Computed values

- hexagonal FePt2 in No. 189, (10-10) face, 12.7 Å slab: DFT-HSE06 work function φ 4.92 eV
- tetragonal BaIr2As2 in No. 139, (100) face, 4.0 Å slab: r2SCAN+rVV10+SOC work function φ 4.46 eV
- tetragonal LaRhSiN in No. 129, (100) face, 7.9 Å slab: DFT-HSE06 work function φ 3.17 eV
- cubic ThSb in No. 221, (110) face, 16.2 Å slab: v2-sregTM work function φ 3.62 eV
- orthorhombic SrZn2Al5 in No. 71, (010) face, 11.0 Å slab: DFT-HSE06 work function φ 4.12 eV
- Ti6Bi2N, (0001) film, about 14 Å thick (on the ordered crystal's own axes): DFT-PBEsol work function φ 4.00 eV
- tetragonal Fe2Al3 in No. 139, (001) face, 21.4 Å slab: WC work function φ 3.08 eV
- ZrPd2Ag in P4/mmm, (110) surface, 9.7 Å film: HSE03 (remark: doubtful) work function φ 4.21 eV
- cubic TiIrZn2 in No. 216, (110) face, 12.9 Å slab: optPBE-vdW (remark: doubtful: the cells may differ in a second way, such as a distortion that only some of them made, so their differences needn't come from the stated change) work function φ 4.49 eV
- Zr2NbAg, (110) film, about 7 Å thick, with Au for the outermost Ag: DFT-r2SCAN work function φ 4.16 eV
- trigonal NiBiTe in No. 156, (11-20) face, 8.0 Å slab: DFT-PBEsol work function φ 4.49 eV
- FeCuO in P4/nmm, sheet, 1 layer: HISS (remark: not the ground state; doubtful: this k-mesh is coarse for a metal) work function φ 4.34 eV